Computed values

Ta4NbCr3C4 (space group No. 6) / MACE-MPA-0 (machine-learned potential) / lowest zone-centre optic mode frequency (negative when imaginary): 71.00 cm⁻¹
CaF2-type CoSi2 / PBE / lowest zone-centre optic mode frequency (negative when imaginary): 325.6 cm⁻¹
GeBiSbSe4 (space group No. 119) / LDA / lowest zone-centre optic mode frequency (negative when imaginary): -125.4 cm⁻¹
HfW2S3Se3, sheet / PBEsol / lowest zone-centre optic mode frequency (negative when imaginary): 62.14 cm⁻¹
wurtzite CdS / PBEsol / lowest zone-centre optic mode frequency (negative when imaginary): 37.44 cm⁻¹
AlB2-type ZrB2 (space group No. 191) / PW91 / lowest zone-centre optic mode frequency (negative when imaginary): 442.8 cm⁻¹
As2S3, free-standing 2D crystal, uniaxial strain of -1% in the sheet plane, transverse to the shortest primitive vector / PET-MAD-S 1.6 (machine-learned potential) (remark: doubtful: it relaxed to a cell whose proportions differ from the given one's by over 8%) / lowest zone-centre optic mode frequency (negative when imaginary): 31.00 cm⁻¹
Sn5S2Se2Te (space group No. 166) / PET-OMat-S (machine-learned potential) / lowest zone-centre optic mode frequency (negative when imaginary): -48.64 cm⁻¹
SrRu2ZrO6 (space group No. 225) / SevenNet-0 (machine-learned potential) / lowest zone-centre optic mode frequency (negative when imaginary): -360.8 cm⁻¹
B2NP (space group No. 160), (11-20) biaxial strain, ε = +0.8% / PBEsol / lowest zone-centre optic mode frequency (negative when imaginary): 290.8 cm⁻¹
PbZr3O4F6 (space group No. 225), at a pressure of 8 GPa / PBEsol / lowest zone-centre optic mode frequency (negative when imaginary): 66.15 cm⁻¹
ordered Ge0.25Si0.75C (space group No. 156), lattice parameters set to PbSi3C4 values / PET-OMAD-S (machine-learned potential) / lowest zone-centre optic mode frequency (negative when imaginary): 142.4 cm⁻¹
ScTlSe2 (space group R-3m), -2.4% uniaxial strain along [0001] / PBEsol / lowest zone-centre optic mode frequency (negative when imaginary): 53.46 cm⁻¹
hexagonal diamond Si (space group P63/mmc) / PET-OMAD-S (machine-learned potential) / lowest zone-centre optic mode frequency (negative when imaginary): 82.88 cm⁻¹
YSc2N3 (space group No. 164) / PBEsol / lowest zone-centre optic mode frequency (negative when imaginary): 152.2 cm⁻¹
LiScO2 (space group No. 141) / PBEsol / lowest zone-centre optic mode frequency (negative when imaginary): 148.1 cm⁻¹ / average ε_∞: 4.319 / long-wavelength refractive index n_∞ averaged over polarisation directions: 2.078 / signed birefringence (n_ε − n_ω): -0.019
Ti3Pt3Ga2B (space group No. 38) / PET-OMat-S (machine-learned potential) / lowest zone-centre optic mode frequency (negative when imaginary): 19.41 cm⁻¹
Sr2ZrHfO6 (space group No. 87) / PBEsol / lowest zone-centre optic mode frequency (negative when imaginary): -73.96 cm⁻¹
ReTe2 (space group No. 205) / rVV10 / lowest zone-centre optic mode frequency (negative when imaginary): 64.44 cm⁻¹
YAlO3 (space group No. 167) / LDA / lowest zone-centre optic mode frequency (negative when imaginary): 29.29 cm⁻¹
In3Ag5O4 (space group C2/m) / MACE-MPA-0 (machine-learned potential) / lowest zone-centre optic mode frequency (negative when imaginary): -53.13 cm⁻¹
2H-CuInO2 (space group P63/mmc), +3.6% biaxial strain in the (0001) plane / PBE+D3(BJ) / lowest zone-centre optic mode frequency (negative when imaginary): 30.51 cm⁻¹
CaMnO2 (space group No. 141) / PBE / lowest zone-centre optic mode frequency (negative when imaginary): 43.46 cm⁻¹
rock-salt InN (space group Fm-3m), +1.5% uniaxial strain along [001] / GFN1-xTB (tight binding) / lowest zone-centre optic mode frequency (negative when imaginary): 219.5 cm⁻¹
ideal β-cristobalite GeO2 (space group No. 227), lattice parameters set to TiO2 values / LDA / lowest zone-centre optic mode frequency (negative when imaginary): 85.47 cm⁻¹ / signed birefringence (n_ε − n_ω): 0.000; vs measured: unstrained GeO2 (hexagonal, P3121): size of the birefringence = 0.04
MgCoGeO4 (space group No. 74) / MACE-MPA-0 (machine-learned potential) / lowest zone-centre optic mode frequency (negative when imaginary): 115.9 cm⁻¹
h-BN, at a pressure of 1 GPa / GFN1-xTB (tight binding) / lowest zone-centre optic mode frequency (negative when imaginary): 29.23 cm⁻¹
Mn2FeCo3Ni6 (space group No. 25) / MACE-MPA-0 (machine-learned potential) / lowest zone-centre optic mode frequency (negative when imaginary): 106.2 cm⁻¹
BaI2 (space group R-3m) / rVV10 / lowest zone-centre optic mode frequency (negative when imaginary): 25.29 cm⁻¹
BaAu2Se2 (space group No. 139) / WC / lowest zone-centre optic mode frequency (negative when imaginary): -31.63 cm⁻¹
Li3YBr6 (space group No. 225) / MACE-MPA-0 (machine-learned potential) / lowest zone-centre optic mode frequency (negative when imaginary): -189.3 cm⁻¹
Al2NP (space group No. 160), -0.8% strain applied along the [1-100] axis / PET-OMat-S (machine-learned potential) / lowest zone-centre optic mode frequency (negative when imaginary): 157.9 cm⁻¹